Computed values

Si–Cl bond-breaking reaction in water between HF and the SiH(SiH3)2–Cl cluster model of halogen-etched Si, 3 additional explicit water molecules, 1 M etchant, associative mechanism by ωB97M-V/SMD//B3LYP-D4 (remark: this method missed its lab check; in ωB97M-V/SMD it lies below a neighboring minimum, so is no barrier from that side) → G(TS2) − G(separated reactants) for H transfer at 25 °C -0.3 kJ/mol
gas-phase dissociative ionization e⁻ + Cu(acac)(C2Me2) → Cu(acac)⁺ + MeC≡CMe + 2 e⁻, C2Me2: 2-butyne, acac: acetylacetonato by B2GP-PLYP-D3(BJ)//ωB97X-D3(BJ) (remark: not checked against measurements; the double hybrid and the other functionals disagree) → thermochemical onset at 0 K 10.16 eV